DFT results

DFT (r2SCAN) predicts that interstitial Ar in ZrSiO4 (space group I41/amd) (remark: this charge state isn't settled) has a Bader charge of the Ar atom in charge state -1 of -0.12 e and a Bader charge of the Ar atom in charge state -2 of -0.05 e.
DFT (r2SCAN) gives Ar$_{i}$ in cubic yttrium oxide (space group #206) (remark: this charge state isn't settled) a Bader charge of the Ar atom in charge state -1 of -0.06 e and a Bader charge of the Ar atom in charge state -2 of -0.06 e.
DFT (r2SCAN) gives Ar$_{i}$ in rhombohedral barium titanate a Bader charge of the Ar atom in charge state +4 of -0.01 e.
DFT (r2SCAN) predicts that interstitial Ar in MgO (space group Fm-3m) (remark: the guest may have taken a host atom's site) has a Bader charge of the Ar atom in charge state +2 of -0.15 e.
DFT (r2SCAN) predicts that Ar$_{i}$ in hexagonal lanthanum oxide (space group #164) (remark: the guest may have taken a host atom's site) has a Bader charge of the Ar atom in charge state +2 of -0.05 e.
DFT (r2SCAN) predicts that interstitial Ar in C (space group Fd-3m) has a Bader charge of the Ar atom in charge state +2 of 0.07 e, a Bader charge of the Ar atom in charge state +1 of -0.10 e and a Bader charge of the Ar atom in charge state 0 of -0.13 e.
DFT (r2SCAN) gives Ar$_{i}$ in rutile tin dioxide (space group #136) a Bader charge of the Ar atom in charge state +2 of -0.01 e and a Bader charge of the Ar atom in charge state 0 of -0.08 e.
DFT (r2SCAN) predicts that Ar$_{i}$ in B-tantalum pentoxide (remark: this charge state isn't settled) has a Bader charge of the Ar atom in charge state +4 of 0.01 e.